When the reaction SiMe3Cl → SiMe3* + Cl* (SiMe3Cl = chlorotrimethylsilane) on clean molybdenum (110) surface (cell footprint 1.12 nm², gas pressure set to 10 Pa) is calculated with transition-state theory on rev-vdW-DF2//r2SCAN+rVV10 (remark: this method missed its lab check on sticking probabilities), the Arrhenius activation energy at 250 °C, relative to the adsorbed state is 0.34 eV, the log10(k/s⁻¹) from the adsorbed state at 250 °C is 8.8, the log10 of the back-reaction rate constant in s⁻¹ at 250 °C is -5.7 and the log10 γ (γ = reaction probability per collision) at 250 °C is -1.2.